Ti$_4$MnBi$_2$ (I4/mcm) was studied in PBEsol, where its density of states within about 0.4 eV of the Fermi energy equals 0.901 states/eV per atom, its spin polarization around the Fermi energy equals 6.54 % and its highest spin magnetic moment among all atomic sites equals 0.484 μ_B.
Within PBEsol, a (110)-oriented surface of TiCu$_2$Ga (Fm$\bar{3}$m) (8.4 Å slab) is found to have a surface energy per unit area of 1.84 J/m^2.
Within PBEsol, Sn$_{V}$ in tetragonal ZnV$_2$O$_4$ (sublattice concentration 1/8) is found to have a lattice parameter along the a axis of 5.917 angstrom, a lattice constant c of 8.398 angstrom, a ⟨d$_{NN}$⟩ (dopant site, 6-fold coordination) of 2.074 angstrom and a relative change in volume per atom of 2.862 %.
Within HSE06, a (0001) film of Ge3N4 (about 8 Å thick, with As for the outermost N) is found to have a computed direct gap E$_g$,dir of 2.118 eV.
Within PET-OMAD-S (machine-learned potential), a (100)-oriented surface of InGa$_4$Al (C2/m) (10.2 Å slab) is found to have a surface energy per unit area of 0.64 J/m^2.
Hf2ZrFe6Al3 (Immm) was studied in PBEsol, where its mixing energy relative to HfFe$_2$Al and ZrFe$_2$Al in the Fm$\bar{3}$m structure equals 0.128 meV/atom, its Hill-averaged Poisson ratio equals 0.269, its longitudinal wave speed c$_L$ in a polycrystal equals 5.939 km s⁻¹, its S-wave velocity of the polycrystalline material equals 3.340 km s⁻¹ and its Debye temperature from elastic constants equals 467.7 K.
V$_{Ba}^{0}$ in Ba$_2$AuAg$_3$Sn$_4$ (P$\bar{4}$m2) (30-site supercell, all Δμ = 0 relative to the elemental phases) was studied in PET-OMAD-S (machine-learned potential), where its E$_f$ equals 3.43 eV.
Pt substituting for Al in chalcopyrite AgAlS2 (I-42d) (1 in 10) was studied in HSE06, where its substitution energy E$_{sub}$ equals 4.55 eV.
In$_{Cu}$ in SrCu$_3$O$_4$ (Pm$\bar{3}$n) (sublattice concentration 1/12) was studied in HSE06, where its density of states within about 0.4 eV of the Fermi energy equals 0.274 states/eV per atom.
The (110) surface of Mn2Zn5 (C2/c) (8.6 Å film) was studied in HISS (remark: not the ground state), where its density of states within about 0.2 eV of the Fermi energy equals 0.306 states/eV per atom and its highest spin magnetic moment among all atomic sites equals 4.486 μ_B.
Within HISS, a (10$\bar{1}$0) slab of MgPdGa (approximately 8 Å thick, indexed in the ordered unit cell, with In on the outermost Ga sites) is found to have a computed electronic band gap of 0.00 eV.
Within HSE06, a (101)-oriented surface of ZrW$_4$Mo$_5$ (P4/mmm) (9.3 Å slab) is found to have a density of states within about 0.2 eV of the Fermi energy of 0.684 states/eV per atom.
Within BEEF-vdW, LaNi2In (Pmma) is found to have a density of states within about 0.4 eV of the Fermi energy of 0.672 states/eV per atom.
The (10-10) surface of NbCrP (P-62m) (5.5 Å film) was studied in HSE06, where its density of states within about 0.2 eV of the Fermi energy equals 0.359 states/eV per atom, its spin polarization around the Fermi energy equals 8.42 % and its highest spin magnetic moment among all atomic sites equals 2.946 μ_B.
Within r²SCAN+rVV10, Fe$_3$InSn$_2$ (Cmmm) (remark: not the ground state) is found to have a net magnetic moment μ of 1.11 μB per atom.
S$_{O}$ (site 1 of 4) in LiScAs$_2$O$_7$ (C2) (sublattice concentration 1/21) was studied in r2SCAN, where its lattice parameter along the a axis equals 7.014 angstrom, its lattice constant b equals 8.500 angstrom, its lattice constant c equals 4.879 angstrom, its ⟨d$_{NN}$⟩ (dopant site, 2-fold coordination) equals 2.184 angstrom and its relative change in volume per atom equals 2.751 %.